Calculated properties

Task: estimate the HSE06 result for Rb2Nb6VCl18 (R-3).
Answer: calculated minimum direct band gap 1.56 eV

Q: What does HSE06 give for orthorhombic PbCu3TeO7 (No. 62)?
A: The calculated minimum direct band gap is 2.83 eV and the calculated energy gap including spin-orbit interaction is 2.65 eV.

Task: estimate the HSE06 result for Cs3Zn(NO3)I4 (Pnma).
Answer: calculated minimum direct band gap 4.47 eV, calculated energy gap including spin-orbit interaction 4.18 eV and calculated spin-orbit-corrected direct band-gap energy 4.18 eV

Q: What does HSE06 give for tetragonal Sr3Sc2O5Cl2 (No. 139)?
A: The calculated minimum direct band gap is 6.07 eV and the calculated energy gap including spin-orbit interaction is 5.78 eV.

Task: estimate the HSE06 result for monoclinic Na3InCr2O6 (sodium indium chromium oxide) (No. 12).
Answer: calculated minimum direct band gap 4.82 eV

Q: What does HSE06 give for cubic MgMn3F8 (magnesium manganese fluoride) (No. 221)?
A: The calculated minimum direct band gap is 5.49 eV.

Q: What does HSE06 give for monoclinic C18H15BrO3 (No. 4)?
A: The calculated minimum direct band gap is 3.76 eV and the calculated energy gap including spin-orbit interaction is 3.75 eV.

Q: What does HSE06 give for C16H16N4OS (P-1)?
A: The calculated minimum direct band gap is 3.22 eV and the calculated energy gap including spin-orbit interaction is 3.18 eV.

Task: estimate the GW (G0W0@r2SCAN) result for alpha-strontium orthophosphate.
Answer: calculated minimum direct band gap 8.94 eV, quasiparticle residue at the top of the valence band 0.81, spectral weight of the quasiparticle peak at the CBM 0.87, calculated energy gap including spin-orbit interaction 8.77 eV and calculated spin-orbit-corrected direct band-gap energy 8.94 eV

Task: estimate the HSE06 result for rhombohedral cobalt zirconium hexafluoride (No. 148).
Answer: calculated minimum direct band gap 5.18 eV

Q: What does HSE06 give for trigonal AgBiTeO6 (No. 163)?
A: The calculated minimum direct band gap is 0.57 eV, the calculated energy gap including spin-orbit interaction is 0.56 eV and the calculated spin-orbit-corrected direct band-gap energy is 0.58 eV.

Task: estimate the HSE06 result for Sb2O(SO4)2 (P41212).
Answer: calculated minimum direct band gap 5.83 eV, calculated energy gap including spin-orbit interaction 5.52 eV and calculated spin-orbit-corrected direct band-gap energy 5.69 eV

Q: What does HSE06 give for TiAs2O7 (P21/c)?
A: The calculated minimum direct band gap is 4.80 eV and the calculated energy gap including spin-orbit interaction is 4.77 eV.

Task: estimate the HSE06 result for PbSe3 (P21/m).
Answer: calculated minimum direct band gap 0.53 eV, calculated energy gap including spin-orbit interaction 0.41 eV and calculated spin-orbit-corrected direct band-gap energy 0.43 eV

Q: What does HSE06 give for monoclinic barium copper niobate (No. 12)?
A: The calculated minimum direct band gap is 3.62 eV.

Q: What does HSE06 give for triclinic C25H24AgN8O3P (No. 1)?
A: The calculated minimum direct band gap is 4.52 eV and the calculated energy gap including spin-orbit interaction is 4.48 eV.

Q: What does HSE06 give for triclinic sodium orthogermanate (No. 2)?
A: The calculated minimum direct band gap is 4.75 eV and the calculated energy gap including spin-orbit interaction is 4.66 eV.

Task: estimate the HSE06 result for monoclinic Rb2KAs2 (rubidium potassium arsenide) (No. 15).
Answer: calculated minimum direct band gap 0.33 eV

Q: What does r2SCAN+rVV10 give for Ag2SnSe3 (Fdd2)?
A: The calculated minimum direct band gap is 0.61 eV and the calculated energy gap including spin-orbit interaction is 0.36 eV.
Measurements on Ag2SnSe3 (phase not stated) find a band gap of 0.81 eV (293 K, photoelectric gap, photoconductivity).

Task: estimate the HSE06 result for RbSb2(C2O4)F5 (P212121).
Answer: calculated minimum direct band gap 4.70 eV, calculated energy gap including spin-orbit interaction 4.61 eV and calculated spin-orbit-corrected direct band-gap energy 4.68 eV

Task: estimate the HSE06 result for tetragonal CoSb2O4 (No. 84).
Answer: calculated minimum direct band gap 3.08 eV and calculated energy gap including spin-orbit interaction 3.00 eV

Task: estimate the HSE06 result for monoclinic RbNpCl5 (rubidium neptunium chloride) (No. 15).
Answer: calculated minimum direct band gap 3.28 eV

Task: estimate the r2SCAN+U result for monoclinic MnCrF4 (manganese chromium fluoride) (No. 14).
Answer: calculated minimum direct band gap 2.24 eV

Q: What does HSE06 give for monoclinic Sr2GdBiO6 (strontium gadolinium bismuth oxide) (No. 14)?
A: The calculated minimum direct band gap is 3.94 eV and the calculated energy gap including spin-orbit interaction is 3.59 eV.